Calculated properties

| crystal | system | method | remark | result |
|---|---|---|---|---|
| TiN(111) with a full layer of O in the places of the next N, and H on one O in three, carrying the product of O-H* + WF6 → O-WF5* + HF | H2 adsorbed, A = 0.93 nm² per cell | transition-state theory on r2SCAN+rVV10 | not checked against measurements | Arrhenius activation energy of molecular desorption at 250 °C 0.01 eV; log10 of the desorption prefactor of the molecularly adsorbed species in s⁻¹ at 250 °C 12.3; lg(k_des/s⁻¹), molecular desorption, T = 150 °C 12.2; lg(k_des/s⁻¹), molecular desorption, T = 250 °C 12.3; lg(k_des/s⁻¹), molecular desorption, T = 350 °C 12.3; lg(k_des/s⁻¹), molecular desorption, T = 450 °C 12.2 |
| amorphous HfO2 with 6.7 OH per nm² | MoCl5 adsorbed on a full inhibitor layer of bis(dimethylamino)dimethylsilane (bound by SiMe2(NMe2)2 + H* → SiC4H12N* + C2H7N; 1.7 per nm²), less one molecule per cell,, 1.19 nm² cell | r2SCAN+rVV10 | not checked against measurements; its electronic state is in doubt; one patch of a glass that a learned potential made | molecular adsorption energy, E(surface + molecule) − E(surface) − E(molecule) -0.95 eV |
| clean W(110) | tetrakis(dimethylamido)hafnium adsorbed on a full inhibitor layer of (tert-butyl)(dimethylamino)dimethylsilane (bound by SiMe2(tBu)(NMe2) → SiC8H20N* + ½ H2; 2.0 per nm²), less one molecule per cell,, A = 1.48 nm² per cell | r2SCAN+rVV10 | - | minimum interatomic distance between Hf of the adsorbed molecule and W of the substrate surface 3.50 angstrom; minimum interatomic distance between C of the adsorbed molecule and W of the substrate surface 2.67 angstrom; minimum interatomic distance between N of the adsorbed molecule and W of the substrate surface 2.28 angstrom; height of the precursor Hf atom above the topmost heavy atom of the undisturbed layer -2.4 angstrom; Q_Bader(adsorbate) -0.18 e |